| Crystal | Symmetry | System | Method | Remark | Surface energy [J/m²] | experiment |
|---|---|---|---|---|---|---|
| NiCdSn2 | P-3m1 | (10-10) surface, 7.3 Å film | DFT-PBEsol | - | 0.87 | - |
| PtCoGeSi | P4mm | (110) surface, 9.3 Å film | DFT-PBEsol | - | 1.03 | - |
| LiTiO2 | I41/amd | (001) surface, 8.4 Å film | r2SCAN+rVV10 | doubtful: it includes the strain energy of another functional's geometry | 1.19 | - |
| VW2Si6 | C2/m | (010) surface, 9.0 Å film | MACE-MPA-0 (machine-learned potential) | - | 1.88 | - |
| hcp gold | - | (0001) surface, 4.8 Å film | DFT-PBE | doubtful: the k-mesh, or the interpolation on it, may be too coarse | 0.66 | Au (Fm-3m): mean surface energy = 1.4 J/m² (solid-vapor) |
| ZrVC2 | R-3m | (10-10) surface, 3.6 Å film | DFT (r2SCAN) | doubtful: it includes the strain energy of another functional's geometry | 2.65 | - |
| LiMnAs | P4/nmm | (100) surface, 5.7 Å film | PET-OMat-S (machine-learned potential) | not the ground state | 0.68 | - |
| Zr2CN | P4/mmm | (110) surface, 11.5 Å film | r2SCAN+SOC | doubtful: it includes the strain energy of another functional's geometry | 1.58 | - |
| ordered CoGe0.4Si0.6 | P4/mmm | (101) surface, 10.8 Å film | DFT (r2SCAN) | doubtful: it includes the strain energy of another functional's geometry | 1.46 | - |
| TaW2Mo | C2/c | (001) surface, 4.5 Å film | r2SCAN+rVV10 | doubtful: it includes the strain energy of another functional's geometry | 3.43 | - |
| CrFe2 | P-3m1 | (10-10) surface, 6.9 Å film | MEAM (force field) | doubtful | 2.35 | - |
| ordered K0.5Li0.5AuS | Amm2 | (010) surface, 14.7 Å film | DFT-PBEsol | doubtful: it includes the strain energy of another functional's geometry | 0.05 | - |
| ordered W0.5Mo0.5 | C2/m | (100) surface, 4.4 Å film | DFT-PBEsol | - | 3.22 | - |
| MoGeSi | Pnma | (100) surface, 6.2 Å film | DFT-PBEsol | - | 2.25 | - |
| Fe4Co | C2/m | (100) surface, 10.5 Å film | DFT-PBEsol | doubtful | 3.62 | - |
| HfZrC2 | R-3m | (10-10) surface, 5.7 Å film | SevenNet-l3i5 (machine-learned potential) | - | 3.51 | - |
| RuCoGeSi | P2_1 | (100) surface, 13.9 Å film | DFT-PBEsol | - | 1.86 | - |
| Co3Ni2 | C2/m | (001) surface, 3.9 Å film | DFT-PBEsol | - | 2.99 | - |
| WC-type niobium nitride | P-6m2 | (11-20) surface, 4.4 Å film | DFT-PBEsol | - | 3.25 | - |
| MnFeTe2 | P-3m1 | (10-10) surface, 7.2 Å film | SevenNet-l3i5 (machine-learned potential) | - | 0.33 | - |
| hexagonal NiSe | P63/mmc | (10-10) surface, 9.4 Å film | DFT (LDA) | - | 0.76 | - |
| NaCl-type tin selenide | - | (110) surface, 8.4 Å film | CHGNet 0.3.0 (machine-learned potential) | - | 0.12 | - |
| LaY | R3m | (11-20) surface, 5.5 Å film | rev-vdW-DF2 | doubtful: it includes the strain energy of another functional's geometry | 1.05 | - |
| FePt2Hg | P4/mmm | (110) surface, 8.1 Å film | DFT (r2SCAN) | doubtful: it includes the strain energy of another functional's geometry | 1.51 | - |